Calculated properties

Task: estimate the GGA-PBEsol result for Co3Ru3Ge2Si (P-62m) (remark: doubtful: the cell and its end members may not have kept one structure).
Answer: mixing enthalpy with respect to P-62m Ru6Ge2Si and P-62m Co6Ge2Si 27.27 meV atom⁻¹